[optB88-vdW on rev-vdW-DF2 geometries] pristine Ru(0001), ordered monolayer of the phosphonic acid C12H24F3O3P (R-PO(OH)2 → RPO3H* + ½ H2, R = 12,12,12-trifluorododecyl), packing density 3.17 molecules/nm², 1 per supercell (remark: not checked against measurements; noisy by about 0.05 eV): work function of the uncoated surface = 5.32 eV
[r2SCAN+rVV10 on rev-vdW-DF2 geometries] pristine Mo(110), ordered monolayer of the carboxylic acid C13H26O2 (R-COOH → RCOO* + ½ H2, R = dodecyl), packing density 3.58 molecules/nm², 1 per supercell (remark: not checked against measurements): work function of the uncoated surface = 4.76 eV
[optB88-vdW on rev-vdW-DF2 geometries] pristine Cu(100), ordered monolayer of the thiol C6H6S (R-SH → RS* + ½ H2, R = phenyl), packing density 5.26 molecules/nm², 2 per supercell (remark: not checked against measurements; noisy by about 0.05 eV): work function of the uncoated surface = 4.83 eV
[optB88-vdW on rev-vdW-DF2 geometries] bare W(110), ordered monolayer of the thiol C11H24S (R-SH → RS* + ½ H2, R = undecyl), 3.54 molecules per nm², 1 per cell (remark: not checked against measurements; noisy by about 0.05 eV): work function of the uncoated surface = 5.05 eV
[optB88-vdW on rev-vdW-DF2 geometries] bare TiN(100), ordered monolayer of the amine C6H7N (R-NH2 → RNH2*, R = phenyl), 3.2 molecules per nm², 2 per cell (remark: not checked against measurements; noisy by about 0.05 eV): work function of the uncoated surface = 3.19 eV
[rev-vdW-DF2] pristine Ag(111), ordered monolayer of the thiol C4H10S (R-SH → RS* + ½ H2, R = butyl), packing density 3.97 molecules/nm², 2 per supercell (remark: not checked against measurements): work function of the uncoated surface = 4.80 eV
[optB88-vdW on rev-vdW-DF2 geometries] pristine Co(0001), ordered monolayer of the thiol C12H23F3S (R-SH → RS* + ½ H2, R = 12,12,12-trifluorododecyl), packing density 4.76 molecules/nm², 1 per supercell (remark: not checked against measurements; noisy by about 0.05 eV): work function of the uncoated surface = 5.24 eV
[optB88-vdW on rev-vdW-DF2 geometries] pristine Au(111), ordered monolayer of the phosphonic acid C4H11O3P (R-PO(OH)2 → RPO3H* + ½ H2, R = butyl), packing density 3.92 molecules/nm², 2 per supercell (remark: not checked against measurements; noisy by about 0.05 eV; without the herringbone reconstruction): work function of the uncoated surface = 5.51 eV